Simulation summary

r2SCAN+rVV10 run on AlHg2AgTe4 (#121), at a temperature of 300 K finished: lattice contribution to the thermal conductivity parallel to a = 0.61 W/mK, lattice thermal conductivity along [010] = 0.61 W/mK, lattice thermal conductivity along the c axis = 0.43 W/mK
r2SCAN and r2SCAN+rVV10 run on La3NSe3 (Pnma) finished: maximum polar-mode LO frequency ωLO = 497 1/cm